Task: estimate the optB86b-vdW result for a neutral native oxygen interstitial (O_i) in orthorhombic Ru3PbO8 (No. 65) (24-atom supercell).
Answer: electronic DOS in a window of about ±0.4 eV centered on the Fermi energy 0.629 states/eV per atom

Task: estimate the LDA result for TaW3Se4Te4 (P3m1).
Answer: electronic DOS in a window of about ±0.4 eV centered on the Fermi energy 0.234 states/eV per atom

Task: estimate the PBEsol+D3(BJ) result for silver-site cadmium (Cd_Ag) (14-fold site) in rhombohedral Ag4SrSb2 (No. 166) (with 25% cadmium).
Answer: electronic DOS in a window of about ±0.4 eV centered on the Fermi energy 0.250 states/eV per atom

Q: What does PBE give for a neutral arsenic vacancy (V_As) in skutterudite Os4LaAs12 (34-atom supercell)?
A: The electronic DOS in a window of about ±0.4 eV centered on the Fermi energy is 0.227 states/eV per atom.

Q: What does RPBE give for selenium-site arsenic (As_Se) (next to 3 Mo) in hexagonal MoTiSe4 (No. 187) (with 25% arsenic)?
A: The electronic DOS in a window of about ±0.4 eV centered on the Fermi energy is 0.630 states/eV per atom.

Q: What does LDA give for trigonal SnGe (No. 164)?
A: The electronic DOS in a window of about ±0.4 eV centered on the Fermi energy is 0.501 states/eV per atom.

Task: estimate the PBE result for rhombohedral GaInAsSb (No. 160).
Answer: electronic DOS in a window of about ±0.4 eV centered on the Fermi energy 0.117 states/eV per atom

Task: estimate the LAK result for orthorhombic Pt2GeSi (No. 31).
Answer: electronic DOS in a window of about ±0.4 eV centered on the Fermi energy 0.225 states/eV per atom